Simulation summary

According to r2SCAN meta-GGA, the Pd-Pt-Al compound Pd₃Pt₄Al in I4/mmm (remark: the magnetic order is undecided) has a magnetization M of 0.07 μB per atom. At the r²SCAN+rVV10 level, P-4m2 InGaP2(001) [zincblende (100)] on Fm-3m NaCl(100) shows a work per unit area to separate the interface into two free surfaces of 0.509 J/m², a shortest film–substrate distance of 2.99 Å and an interface dipole barrier of 1.14 eV. At the r²SCAN+rVV10 level, a tetragonal MnPt (110)/rhombohedral RbDyO₂ (101̄4) stack (remark: this method failed a lab check: work of separation) shows a work per unit area to separate the interface into two free surfaces of 1.57 J/m². At the r²SCAN+rVV10 level, an orthorhombic SrCaSi (001)/orthorhombic Rb₂Se₃ (110) stack shows a work per unit area to separate the interface into two free surfaces of 1.03 J/m², a shortest film–substrate distance of 2.36 Å and an interface dipole barrier of -0.910 eV. At the HSE06 with spin–orbit coupling level, the junction between Si and SiGe (Ge content 28.125%), coherently strained to (001)-oriented Si shows a band offset CBM(Si₀.₇₁₈₇₅Ge₀.₂₈₁₂₅) − CBM(Si) of 0.0887 eV, a band offset VBM(Si) − VBM(Si₀.₇₁₈₇₅Ge₀.₂₈₁₂₅) of -0.296 eV, a calculated band gap Eg of Si of 1.12 eV and a calculated band gap Eg of Si₀.₇₁₈₇₅Ge₀.₂₈₁₂₅ of 0.916 eV. According to r²SCAN+rVV10 with HSE06 band edges, Fm-3m PtIn2(111) on P-3m1 SnSe2(0001) (remark: this method failed a lab check: a barrier's change between two metals on one substrate) has an n-type Schottky barrier height of 0.166 eV and a p-type Schottky barrier height of 1.10 eV. According to r2SCAN meta-GGA, Ti₆InSb (titanium indium antimonide) in Pm3̄ has a calculated band gap of 0.00 eV. According to r²SCAN+rVV10 with HSE06 band edges, cubic YPt₂ (110) on a tetragonal Ba₂PbO₄ (110) substrate (remark: this method failed a lab check: a barrier's change between two metals on one substrate) has an n-type Schottky barrier height of -0.245 eV and a p-type Schottky barrier height of 2.65 eV. According to r²SCAN+rVV10, a tetragonal In (101)/cubic HoAs (100) stack, coincidence cell 2 has a work per unit area to separate the interface into two free surfaces of 0.876 J/m², a shortest film–substrate distance of 2.82 Å and a contact potential across the interface of -0.0960 eV. According to r²SCAN+rVV10 with HSE06 band edges, TaN (110)/1L-MoSe₂ (remark: this method failed a lab check: a barrier's change between two contacts, against spectra) has an n-type Schottky barrier height of 0.591 eV and a p-type Schottky barrier height of 1.21 eV. At the r2SCAN meta-GGA level, the (201) surface of CaAuGa in Pnma shows a surface energy of 0.92 J/m². According to r²SCAN+rVV10 with HSE06 band edges, monolayer BiOCl on TiN(100) (remark: this method failed a lab check: a barrier's change between two contacts, against spectra) has a p-type Schottky barrier height of 4.12 eV.